Crystal, Space group, Case, Method, Remark, Result
(2×2) phase of fcc-site O on Ir(111) at 1/4 ML coverage, -, "F atom (bonded to S; F-S 1.57 Å; one of 2 alike) of intact adsorbed SF4, θ = 0.98 nm⁻²", r²SCAN ΔSCF on r²SCAN+rVV10 geometries, "not checked against measurements; at best metastable, as a reacted form is lower", "E_B(F 1s) plus adsorbate-free surface work function, minus E_B of F bonded to S in gaseous SF4 (F–S 1.56 Å) -3.13 eV; initial-state part of the F 1s shift (relative to F bonded to S in gaseous SF4, F-S 1.56 Å, after adding the adsorbate-free surface's work function) -0.08 eV; final-state (screening) part of the F 1s shift (relative to F bonded to S in gaseous SF4, F-S 1.56 Å, after adding the adsorbate-free surface's work function) -3.05 eV"
pristine bixbyite-type In2O3(111), -, "F atom (bonded to C; one of 6 alike) of intact adsorbed hexafluoroacetylacetone (enol), θ = 0.56 nm⁻²", PBEsol ΔSCF on r²SCAN+rVV10 geometries, not checked against measurements, "core-level F 1s binding-energy shift relative to F bonded to C in gaseous Hhfac, a mean over 6 such atoms -1.63 eV"
bare anatase TiO2(101), -, "F atom (bonded to Mo; F-Mo 1.83 Å; one of 2 alike) of intact adsorbed MoF6, coverage 0.86 per nm²", r²SCAN ΔSCF on r²SCAN+rVV10 geometries, "not checked against measurements; at best metastable, as a reacted form is lower", "F 1s core-electron binding energy shift (ΔCEBE) relative to F bound to Mo in an isolated MoF6 molecule -2.42 eV; ΔBE_initial(F 1s) vs. F bonded to Mo in MoF6(g) -0.69 eV; F 1s core-level shift minus its initial-state part, relative to F bonded to Mo in gas-phase MoF6 -1.73 eV"
pristine RuAl(110), -, "F atom (bonded to Ta, and to Al of the surface) of intact adsorbed TaF5, θ = 1.00 nm⁻²", r²SCAN ΔSCF on r²SCAN+rVV10 geometries, not checked against measurements, "ΔE_B(F 1s) + Φ(adsorbate-free surface), relative to the average over 5 F bonded to Ta in gaseous TaF5 -3.63 eV; initial-state part of the F 1s shift (relative to F bonded to Ta in gaseous TaF5, a mean over 5 such atoms, after adding the adsorbate-free surface's work function) -0.89 eV; final-state (screening) part of the F 1s shift (relative to F bonded to Ta in gaseous TaF5, a mean over 5 such atoms, after adding the adsorbate-free surface's work function) -2.74 eV"
4H-silicon carbide, P63mc, "F_i-Si_C complex, 4H polytype, charge +1, on the C site with 4 Si at 1.89 Å, atom: F with 2 Si at 1.64 to 1.67 Å, part of the defect", r²SCAN ΔSCF, "such values missed their lab check, which had only other elements", F 1s core-level shift with respect to F_C in the +1 charge state 0.41 eV; F 1s initial-state CLS vs. F_C (q = +1) 0.01 eV; final-state contribution to the F 1s core-level shift relative to F on the C site in charge state +1 0.40 eV
"OH/H-terminated Si0.5Ge0.5(100) (OH on Si and H on Ge of each dimer, alternating sides along the row)", -, "F atom (bonded to Si of the surface) of reacted NF3 (split into F2N (on Ge) and F (on Si)), θ = 0.82 nm⁻²", r²SCAN ΔSCF on r²SCAN+rVV10 geometries, not checked against measurements; one random arrangement of the alloy; other products may be lower, "F 1s core-electron binding energy shift (ΔCEBE) relative to F bound to N in an isolated NF3 molecule -4.70 eV; ΔBE_initial(F 1s) vs. F bonded to N in NF3(g) -2.58 eV; F 1s core-level shift minus its initial-state part, relative to F bonded to N in gas-phase NF3 -2.12 eV"
adsorbate-free hexagonal La2O3(0001), -, "F atom (in F5Mo; bonded to Mo; one of 2 alike) of reacted MoF6 (split into F5MoO (with O from the slab, on La) and F (on La)), θ = 0.83 nm⁻²", r²SCAN ΔSCF on r²SCAN+rVV10 geometries, "not checked against measurements; other products may be lower; a little less sure, as it converged slowly", "F 1s core-electron binding energy shift (ΔCEBE) relative to F bound to Mo in an isolated MoF6 molecule -2.75 eV; F 1s core-level shift minus its initial-state part, relative to F bonded to Mo in gas-phase MoF6 -1.89 eV"
hydroxylated rutile-phase SnO2(110) with 4.7 on-top OH and 4.7 bridging OH per square nanometre, -, "F atom (in F5W; bonded to W) of the adsorbed product of the step O-H* + WF6 → O-WF5* + HF, θ = 0.78 nm⁻²", r²SCAN ΔSCF on r²SCAN+rVV10 geometries, "not checked against measurements; the product may have lower forms; less sure, as electrons probably drifted into a level that the hole pulls down", "F 1s core-electron binding energy shift (ΔCEBE) relative to F bound to W in an isolated WF6 molecule -3.11 eV; F 1s core-level shift minus its initial-state part, relative to F bonded to W in gas-phase WF6 -1.09 eV"